{"formula": "triclinic GaPOS3", "sg": "P1", "xc": "r2SCAN", "longest distance from S to its first shell of neighbours [Å]": 2.286}
{"formula": "monoclinic ZnCdSSe", "sg": "Cm", "case": "-0.5% (001) biaxial strain", "xc": "r2SCAN", "longest distance from S to its first shell of neighbours [Å]": 2.542, "strain normal to the (001) plane [%]": 0.526}